DFT results

* BaMgZnO<sub>3</sub> [Cmcm]: HSE06 calculated band gap 3.9 eV
* Sb<sub>3</sub>SCl<sub>7</sub> [Cm]: r2SCAN+rVV10 mean Bader charge (Sb) 1.59 e, mean Bader charge (S) -0.80 e, mean Bader charge (Cl) -0.57 e
* C16H18CuO10 [P-1]: r2SCAN+rVV10 mean spins with what they induce (Cu) 1 μB
* Sr<sub>2</sub>YCu<sub>4</sub>O<sub>8</sub> [Cmmm]: r2SCAN states at the Fermi level 0.17 per eV per atom
* MgSnTe<sub>2</sub> [R-3m]: r2SCAN+rVV10 absorption of a small sphere in water (400 to 700 nm) 5.6 μm²/μm³, absorption of a small sphere in water (700 to 1350 nm) 0.31 μm²/μm³
* Mn2GaAl [Pmmm]: r2SCAN nearest neighbours (Mn–Al) 2.67 Å, nearest neighbours (Mn–Ga) 2.67 Å
* SrZrN<sub>2</sub> [P4/nmm]: r2SCAN elastic constant (C11) 151 GPa, elastic constant (C12) 126 GPa, elastic constant (C13) 80.8 GPa, elastic constant (C33) 170 GPa, elastic constant (C44) 50.9 GPa, elastic constant (C66) 100 GPa
* CeAuCd [P-62m]: r2SCAN states at the Fermi level 0.85 per eV per atom
* Zr<sub>2</sub>FeSi<sub>2</sub> [Immm]: r2SCAN magnetic moment 0.0 μB/atom
* Li2GaAlS4 [I-4]: r2SCAN volume 20 Å³/atom
* Ca<sub>2</sub>AuSi [R3m]: r2SCAN+rVV10 mean Bader basin volume (Ca) 28.3 Å³, mean Bader basin volume (Au) 33.4 Å³, mean Bader basin volume (Si) 26.9 Å³
* Sr2Mg2As3 [C2/m]: r2SCAN+rVV10 gap slope with pressure -1.7 meV/GPa, calculated gap slope with log volume 0.09 eV, calculated least direct gap slope with log volume -0.25 eV, hydrostatic bulk modulus 50.4 GPa
* HfZrCoRh [F-43m]: r2SCAN sizes of spin moments (with spin-orbit coupling, Co) 1.63 μB, sizes of spin moments (with spin-orbit coupling, Rh) 0.35 μB, net spin moment (with spin-orbit coupling) 1.70 μB per formula unit
* UTl$_2$RbBr$_8$ [#10]: r2SCAN+rVV10 volume 37 Å³/atom
* tricalcium diarsenide [P-3m1]: r2SCAN+rVV10 elastic constant (C11) 79.9 GPa, elastic constant (C12) 37.2 GPa, elastic constant (C13) 34.8 GPa, elastic constant (C33) 34.4 GPa, elastic constant (C44) 36.0 GPa, elastic constant (C14) -9.5 GPa
* Sc<sub>2</sub>CuAg [Fm-3m]: r2SCAN states at the Fermi level per eV per atom of its element (Sc 3d) 0.80, states at the Fermi level per eV per atom of its element (Cu 3d) 0.099, states at the Fermi level per eV per atom of its element (Ag 4d) 0.062